orthorhombic SiTi [Cmmm] (uniaxial strain ∥ [001]: +1.5%, transverse dimensions constant) was studied in GW (G₀W₀@PBE), where its calculated bandgap energy equals 0.0 eV. Experimentally, unstrained SiTi (Pnma) has a band gap of 0 eV (metallic, no gap). monoclinic B2Ni3Pt2 [C2/m] was studied in r²SCAN+rVV10, where its density of states within about 0.2 eV of the Fermi energy equals 0.455 states/eV per atom. LaMoAl4 [Pmma] was studied in PET-OMat-S (machine-learned potential), where its heat of formation equals -0.3 eV atom⁻¹. Within GLLB-SC, 1T-HfSe2 [P-3m1] (uniaxially strained by +1.5% along [0001]) is found to have a mh* (harmonic average over directions) of 0.297 m_0. 4H-Ge (uniaxially strained by +1% along [0001]) was studied in DFT-PBEsol, where its strain energy equals 1.031 meV/atom and its uniaxial normal stress (compression negative) equals 1.411 GPa. IrAlF6 [R-3] was studied in LAK, where its calculated bandgap energy equals 3.0 eV. rhombohedral MgPbSe2 [R-3m] (P-1 chemical order, 50% hetero-pairs) was studied in DFT-r2SCAN, where its volume equals 25 A^3/atom. Within DFT-HSE06, CaAg6Ge2 [P4/mmm] (on the lattice of CaAg6Sn2) is found to have an elastic stiffness coefficient c33 of 64.40 GPa, an elastic stiffness coefficient c44 of 22.71 GPa, a Hill-averaged Poisson ratio of 0.304, a polycrystalline longitudinal sound velocity of 2.974 km s⁻¹, a vt (polycrystal) of 1.578 km s⁻¹ and a Debye temperature from elastic constants of 187.9 K.